Calculated properties

At the PBEsol level, HfNbScTi5 (space group Amm2, orthorhombic) shows a near-Fermi-level density of states (DOS, window half-width ≈ 0.2 eV) of 1.041 states/eV per atom.

At the AM05+SOC level, CsMoSeO6 (space group P312) shows a near-Fermi-level density of states (DOS, window half-width ≈ 0.2 eV) of 0.194 states/eV per atom.

At the LDA level, Nb2Se (space group P4/nmm) (-1% biaxial strain in the (001) plane) shows a near-Fermi-level density of states (DOS, window half-width ≈ 0.2 eV) of 0.711 states/eV per atom.

According to LDA (VWN), NiRu9 (space group P-6m2, hexagonal) has a near-Fermi-level density of states (DOS, window half-width ≈ 0.2 eV) of 0.919 states/eV per atom.

At the r2SCAN level, molybdenum diphosphide (space group Cmc2_1, orthorhombic) (uniaxial [100] strain of -1.5%) shows a near-Fermi-level density of states (DOS, window half-width ≈ 0.2 eV) of 0.148 states/eV per atom, an energy relative to the unstrained structure of 2.967 meV per atom and a uniaxial stress (tension positive) of -4.353 GPa.

At the WC level, CuW (space group Pmma, orthorhombic) (at the lattice parameters of WIr) shows a near-Fermi-level density of states (DOS, window half-width ≈ 0.2 eV) of 0.664 states/eV per atom and an average band velocity magnitude at E_F of 4.371 10⁵ m/s.

According to PBEsol, Cr2Hf5N3 (space group R-3m, rhombohedral) has a near-Fermi-level density of states (DOS, window half-width ≈ 0.2 eV) of 0.510 states/eV per atom, an electron spin polarization in an energy window around E_F of 15.39 % and a maximum atom-resolved spin moment of 2.124 μB.

At the mTASK level, ordered Ga2SSe1.5Te0.5 (space group Pm, monoclinic) shows a near-Fermi-level density of states (DOS, window half-width ≈ 0.2 eV) of 0.098 states/eV per atom.

According to PBEsol, Cd3Pb2SeTe4 (space group I4mm, tetragonal) (at the lattice parameters of Pb2Zn3SeTe4) has a near-Fermi-level density of states (DOS, window half-width ≈ 0.2 eV) of 0.179 states/eV per atom.

At the LDA level, ordered Mg0.5Zn0.5In (space group R-3m, rhombohedral) (at the lattice parameters of AgZnIn2) (remark: doubtful: the k-mesh, or the interpolation on it, may be too coarse) shows a near-Fermi-level density of states (DOS, window half-width ≈ 0.2 eV) of 0.317 states/eV per atom.

At the PBEsol+SOC level, GeRu3 (space group P6_3/mmc, hexagonal) (at the lattice parameters of Fe3Ge) shows a near-Fermi-level density of states (DOS, window half-width ≈ 0.2 eV) of 1.462 states/eV per atom.

According to GFN1-xTB (tight binding), ordered Sn0.5Si2.5C (space group Pmm2, orthorhombic) (remark: doubtful: it relaxed to a cell whose proportions differ from the given one's by over 8%) has a near-Fermi-level density of states (DOS, window half-width ≈ 0.2 eV) of 0.399 states/eV per atom.

According to HSE06, CCr2La2Si2 (space group I4/mmm, tetragonal) has a near-Fermi-level density of states (DOS, window half-width ≈ 0.2 eV) of 0.307 states/eV per atom.

At the LDA level, Sc3C2 (space group R-3m) (at 15 GPa) shows a near-Fermi-level density of states (DOS, window half-width ≈ 0.2 eV) of 0.532 states/eV per atom.

According to BEEF-vdW, BiSSc4SeTe (space group P2/m, monoclinic) has a near-Fermi-level density of states (DOS, window half-width ≈ 0.2 eV) of 0.533 states/eV per atom.

According to optB88-vdW, Ir3Sc2Sn2 (space group R3m, rhombohedral) has a near-Fermi-level density of states (DOS, window half-width ≈ 0.2 eV) of 0.408 states/eV per atom.

According to LDA, GeIn2MgN4 (space group Pmm2, orthorhombic) has a near-Fermi-level density of states (DOS, window half-width ≈ 0.2 eV) of 0.053 states/eV per atom.

At the PBEsol level, Fe2Ge2Y (space group I4/mmm, tetragonal) (biaxially strained by +0.75% in the (001) plane) shows a near-Fermi-level density of states (DOS, window half-width ≈ 0.2 eV) of 0.966 states/eV per atom, an electron spin polarization in an energy window around E_F of -43.11 %, a maximum atom-resolved spin moment of 0.423 μB, an orbital moment m_orb of the most strongly magnetic element of 0.012 μB, an energy relative to the unstrained structure of 0.856 meV per atom and an average in-plane normal stress (+ tensile, − compressive) of 0.970 GPa.

At the r2SCAN level, MoAl4 (space group I4/m) shows a near-Fermi-level density of states (DOS, window half-width ≈ 0.2 eV) of 0.474 states/eV per atom.

According to r2SCAN, HfZrNbN3 (space group P3m1) has a near-Fermi-level density of states (DOS, window half-width ≈ 0.2 eV) of 0.331 states/eV per atom.

According to PBEsol+SOC, Ba3LaZn4 (space group P4/mmm, tetragonal) has a near-Fermi-level density of states (DOS, window half-width ≈ 0.2 eV) of 0.800 states/eV per atom.

According to r2SCAN, Sc3Zn2Si4 (space group C2/m) has a near-Fermi-level density of states (DOS, window half-width ≈ 0.2 eV) of 0.416 states/eV per atom.

According to HSE06, CuIn5 (space group P4/mmm) (remark: doubtful) has a near-Fermi-level density of states (DOS, window half-width ≈ 0.2 eV) of 0.386 states/eV per atom.

According to PBEsol, OSc3Tl (space group Pm-3m, cubic) has a near-Fermi-level density of states (DOS, window half-width ≈ 0.2 eV) of 0.612 states/eV per atom, a shear modulus (VRH average) of 69.88 GPa, a Young's modulus E in the Hill approximation of 172.9 GPa, a C11 of 203.9 GPa, a C12 of 62.50 GPa and a C44 of 69.36 GPa.

According to MS1, HfMoO5 (space group Amm2, orthorhombic) (pressurized to 2 GPa) has a near-Fermi-level density of states (DOS, window half-width ≈ 0.2 eV) of 0.365 states/eV per atom.

At the PBEsol level, Co2CuIn2 (space group I4/mmm, tetragonal) (uniaxial [100] strain of -2.4%) shows a near-Fermi-level density of states (DOS, window half-width ≈ 0.2 eV) of 0.834 states/eV per atom, an electron spin polarization in an energy window around E_F of -61.08 %, a maximum atom-resolved spin moment of 1.482 μB, an energy relative to the unstrained structure of 1.095 meV per atom and a uniaxial stress (tension positive) of -1.118 GPa.

At the PBEsol level, AlV3 (space group Cmcm, orthorhombic) shows a near-Fermi-level density of states (DOS, window half-width ≈ 0.2 eV) of 0.756 states/eV per atom and a total energy with respect to the P63/mmc structure of -96.17 meV per atom.

At the HSEsol level, L12 Ni3Sn (uniaxial [001] strain of +2.4%) (remark: doubtful: the average over energy may be far from the value at the Fermi level itself, and can even change the other way) shows a near-Fermi-level density of states (DOS, window half-width ≈ 0.2 eV) of 0.332 states/eV per atom.

At the optB88-vdW level, vanadium digermanide (space group Fddd, orthorhombic) shows a near-Fermi-level density of states (DOS, window half-width ≈ 0.2 eV) of 0.779 states/eV per atom.

At the r2SCAN+SOC level, AlInLuZr (space group P4mm, tetragonal) shows a near-Fermi-level density of states (DOS, window half-width ≈ 0.2 eV) of 0.892 states/eV per atom and an average band velocity magnitude at E_F of 3.199 10⁵ m/s.

At the HSE12s level, Cu2FePt3 (space group P4/mmm, tetragonal) shows a near-Fermi-level density of states (DOS, window half-width ≈ 0.2 eV) of 0.155 states/eV per atom, an electron spin polarization in an energy window around E_F of 6.44 % and a maximum atom-resolved spin moment of 3.933 μB.

At the N12 level, AlCTi2 (space group R3m, rhombohedral) shows a near-Fermi-level density of states (DOS, window half-width ≈ 0.2 eV) of 0.378 states/eV per atom and an average band velocity magnitude at E_F of 3.778 10⁵ m/s.